First-principles data

AuK$_{2}$I (I4$_{1}$/amd, No. 141); HSE; computed bandgap energy: 3.60 eV
AlZnHf (Imma, No. 74); r²SCAN; current spin polarization P (majority minus minority): 0.00 %; ω$_{p}$,min over all directions: 2.97 eV; maximum directional plasma frequency ω$_{p}$,max: 3.33 eV; ρλ product: 18.8 10⁻¹⁶ Ω m²; product of bulk resistivity and mean free path along the most favourable axis: 16.9 10⁻¹⁶ Ω m²; ρλ along the worst axis: 21.7 10⁻¹⁶ Ω m²
Ca2Sb2S5 (P21/c), (10-2) surface; r2SCAN+rVV10; surface formation energy: 0.46 J m-2
WFeLaCaO$_{6}$ (P1, No. 1), (011) surface; r2SCAN+U+rVV10 (remark: may be polar); surface formation energy: 1.30 J m-2